Calculated properties

| Formula | System | Functional | Remark | Quadrupole coupling C_Q of ¹⁷O [MHz] |
|---|---|---|---|---|
| low-density amorphous structure of InGaZnO4 at 4.75 grams per cubic centimetre | O atom (bonded to 1 In and 2 Ga at 1.81 to 2.26 Å), non-defective cell, melt-quench realization 1 | r2SCAN with semicore states | such values missed their lab check; a learned potential made the glass | 5.40 |